- CdKLiO2 (P21/c): r2SCAN+rVV10 E_b (lowest exciton, electronic + ionic screening) 0.1311 eV, radius of the lowest excitonic state with phonon screening 7.2 Å, relative decrease in lowest-exciton binding energy from ionic screening 59 %, phonon energy at which the cumulative ionic screening reaches 90% of its total 73 meV